{"formula": "ZrO2 in the monoclinic P21/c phase with cation-site fractions of 12.5% Gd and 6.25% Ge and a compensating O-site vacancy fraction of 3.12%", "case": "no applied stress, one SQS realization with cell contents Zr26Gd4Ge2O62", "xc": "r2SCAN+rVV10", "remark": "not checked against measurements", "min(a_pc, b_pc, c_pc) [Å]": 5.154, "intermediate pseudocubic lattice parameter [Å]": 5.200, "largest pseudocubic lattice parameter [Å]": 5.379}
{"formula": "gaseous triisopropylgallium (Ga(iPr)3)", "case": "Ga atom (bonded to 3 C), free molecule", "xc": "PBEsol ΔSCF on r2SCAN+rVV10 geometries", "remark": "its lab check passed, but lacked some of these elements; its calibration, in a metal, may not carry over", "binding energy E_b of the gallium 2p3/2 level with respect to the vacuum level on a scale anchored to one measured peak [eV]": 1122.43}
{"formula": "cyclo[SiSiSi]* on Rh(111)", "xc": "rev-vdW-DF2", "remark": "this method missed its lab check; an adsorbate's atoms are at most weakly bonded to each other", "formation energy relative to SiH4(g) and H2(g) [eV]": -4.31}
{"formula": "intermediate of the gas-phase ligand exchange Rh(CH2CHCHCH2)Cp + AlH3 → RhH(CH2CHCHCH2) + AlH2Cp", "case": "2S+1 = 1, both reactant-side and product-side bonds present", "xc": "ωB97X-D3(BJ)", "Rh-C bond length (bond that breaks during the reaction) [Å]": 2.49, "Mayer bond order of the Rh–C bond broken in the reaction": 0.50, "Al-H bond length (bond that breaks during the reaction) [Å]": 1.79, "Mayer bond order of the Al–H bond broken in the reaction": 0.51, "d(Rh–H) for the bond formed by the reaction [Å]": 1.71, "Rh–H Mayer BO (bond made in the reaction)": 0.43}
{"formula": "COOH(a) → CO2(a) + H(a) on the Si-terminated (112) face of the tetragonal polymorph of MoSi2", "xc": "optB88-vdW//rev-vdW-DF2", "remark": "not checked against measurements", "reaction energy for separately adsorbed reactants and products [eV]": -0.89}
{"formula": "Mo2N", "sg": "I41/amd", "case": "vacancy-mediated migration of ruthenium, at a Mo lattice site with a paired Mo vacancy, rich limits bounded by the pure elements or by spontaneously forming vacancies, no competing compounds included", "xc": "PBEsol on r2SCAN geometries", "remark": "the same calculation in r2SCAN missed its lab check; the host's order may not be its lowest; the perfect host can distort, which makes this less sure; may not be converged with the cell's size; a lower path may be missing; diffusion in real samples may be far faster", "diffusion activation energy at the equilibrium vacancy concentration under Mo-rich conditions [eV]": 2.66, "diffusion activation energy at the equilibrium vacancy concentration under N-rich conditions [eV]": 2.36}
{"formula": "a-In-Ga-O (cation ratio In:Ga = 1:5)", "case": "O atom (bonded to 3 Ga; 3.85 Å from the defect) at interstitial H (charge -1; as a hydroxyl; nearest metals Ga at 2.3 Å, Ga at 2.4 Å, In at 2.6 Å, Ga at 2.8 Å and Ga at 3.0 Å)", "xc": "LAK on r2SCAN geometries", "remark": "such values missed their lab check; a learned potential made the glass; metals trap two of the electrons, and in HSE06 such forms are almost never as stable as charge +1", "¹⁷O NMR quadrupolar coupling parameter C_Q [MHz]": 4.60}
{"formula": "H2O* → OH* + H* on Cp-precovered Mo(110) (2.3 Cp/nm²)", "case": "in-plane cell area 1.75 nm²", "xc": "rev-vdW-DF2", "remark": "this method missed its lab check on clean surfaces' barriers; any barrier to entering the layer is left out", "apparent activation energy relative to the gas-phase reactant [eV]": -0.24}
{"formula": "the aqueous cleavage of the Si-Ge bond of SiH(GeH3)(OH)-GeH3 (a cluster model of SiGe) by water", "case": "3 further explicit waters, in pure water, direct path with no adduct", "xc": "ωB97M-V/C-PCM//B3LYP-D4", "remark": "this method missed its lab check", "Gibbs free energy of association of the separated reactants into the reactant complex at 25 °C [kJ/mol]": 18.9, "relative free energy of the first TS at 25 °C (Si–O formation, Si–Ge rupture and H transfer, separated reactants taken as zero) [kJ/mol]": 91.6, "relative free energy of the post-cleavage intermediate carrying a new group on its center (25 °C, sum of isolated reactants set to zero) [kJ/mol]": 70.4, "G(product complex) − G(separated reactants) at 25 °C [kJ/mol]": -66.1}
{"formula": "a-In-Ga-O (cation ratio In:Ga = 1:1)", "case": "O atom (bonded to 3 In and 1 Ga at 1.98 to 2.32 Å), no defects, quench #1", "xc": "HSE06 on r2SCAN geometries", "remark": "such values missed their lab check; a learned potential made the glass", "¹⁷O NMR quadrupolar coupling parameter C_Q [MHz]": 2.61}
{"formula": "Re(0001) with 1.0×10¹⁴ Cl/cm² on its terrace", "case": "etch step *ReCl + *Cl → ReCl2(g) (the Re is an adatom, and takes Cl from the terrace), surface area of 1.05 nm² per cell", "xc": "RPBE//r2SCAN+rVV10", "remark": "not checked against measurements", "ΔE_r for forming the adsorbed products, before they desorb [eV]": 0.31}
{"formula": "monoclinic ZrO2(-111), hydroxylated (4.5 bridging OH per nm²)", "case": "MoO2Cl2 adsorbed on a full inhibitor layer of butylphosphonic acid (bound by BuPO3H2 + OH* → PC4H10O3* + H2O; 4.5 per nm²), A = 1.33 nm² per cell", "xc": "transition-state theory on ωB97M-V//r2SCAN+rVV10", "remark": "not checked against measurements; the reference layer relaxed to a lower form; with estimated vibrations", "log10[k_des,mol (s⁻¹)] at 250 °C": 12.4}